Calculated properties

Within r2SCAN meta-GGA, MgRh on Ge(001) is found to have an interface energy of -0.08 J/m². the PtGa2/β-Ga2O3 (001) metal-semiconductor junction was studied in r2SCAN meta-GGA, where its interface energy equals 1.26 J/m². the GdSi2/Si (001) metal-semiconductor junction, with interfacial Ge was studied in r2SCAN meta-GGA, where its interface energy equals 0.71 J/m². Within r2SCAN meta-GGA, the Lu3Si5/H-terminated diamond (111) metal-semiconductor junction is found to have an interface energy of 0.24 J/m².